First-principles data

crystal	symmetry	functional	calculated energy difference ΔEg between the smallest direct and fundamental band gaps in TASK [eV]
As2Se3	C2	TASK	0.21